Calculated properties

* bare α-Al2O3(1-102), surface Al atom (bonded to 5 O, and to O of the adsorbate; 0.2 Å below the adsorbate-free surface's top heavy atom) beside intact adsorbed EtOH, coverage 0.82 per nm²: r2SCAN+rVV10 shortest bond length Al-O 1.78 Å, longest bond length Al-O 2.07 Å, bond length Al-O (to the adsorbate) 1.91 Å